DFT results

Q: What does r2SCAN ΔSCF on r2SCAN+rVV10 geometries give for a surface O atom (bonded to Si, and to O of the adsorbate; 1.5 Å below the adsorbate-free surface's top heavy atom) beside adsorbed atomic O on amorphous SiO2 with a surface Si-CH3 density of 4.1 nm⁻² (surface coverage 0.69 nm⁻²) (remark: its lab check passed, but had no case like this; one small patch, and a learned potential made the glass; at best metastable, as a reacted form is lower; a bond of the surface opens; less sure, as electrons probably drifted into a level that the hole pulls down)?
A: The O 1s XPS binding energy referred to the vacuum level of the surface before adsorption and calibrated to a single measured peak is 538.07 eV, the EB(O 1s) − EB(substrate O 1s) is 0.74 eV and the final-state relaxation term in BE(O 1s) − BE(substrate O 1s) is -0.42 eV.

Q: What does r2SCAN ΔSCF on r2SCAN+rVV10 geometries give for an O atom (bonded to 2 C) of gaseous tetrahydrofuran (THF) (isolated gas-phase molecule)?
A: The O 1s core ionization energy (vacuum-level reference, calibrated using one measured peak) is 537.96 eV, the O 1s chemical shift referenced to the oxygen atom bonded to 2 H in the free H2O molecule is -1.94 eV, the initial-state part of BE(O 1s) − BE(1s of O bonded to 2 H in H2O gas) is -0.35 eV and the screening contribution to the O 1s binding energy shift with respect to O bound to 2 H atoms in gaseous H2O is -1.59 eV.

Task: estimate the r2SCAN ΔSCF on r2SCAN+rVV10 geometries result for a surface O atom (bonded to H and 2 Al, and to Zr of the adsorbate; donating 2 H bonds to O; level with the adsorbate-free surface's top heavy atom; one of 3 alike) beside intact adsorbed ZrCl4 on hydroxylated (0001) surface of α-Al2O3 with a bridging OH density of 15.3 nm⁻² (surface coverage 0.73 nm⁻²) (remark: its lab check passed, but had no case like this).
Answer: O 1s XPS binding energy referred to the vacuum level of the surface before adsorption and calibrated to a single measured peak 536.08 eV, EB(O 1s) − EB(substrate O 1s) 1.84 eV, O 1s initial-state shift vs. the substrate line 1.50 eV and final-state relaxation term in BE(O 1s) − BE(substrate O 1s) 0.34 eV

Q: What does r2SCAN ΔSCF on r2SCAN+rVV10 geometries give for a surface O atom (bonded to 4 Zr; 2.0 Å below the surface's top heavy atom; one of 4 alike) of bare monoclinic ZrO2(001) (remark: its lab check passed, but had no case like this; the surface is metastable, as it has a lower form)?
A: The O 1s core ionization energy (vacuum-level reference, calibrated using one measured peak) is 535.97 eV, the EB(O 1s) − EB(substrate O 1s) is 0.29 eV, the O 1s initial-state shift vs. the substrate line is 0.19 eV and the final-state relaxation term in BE(O 1s) − BE(substrate O 1s) is 0.10 eV.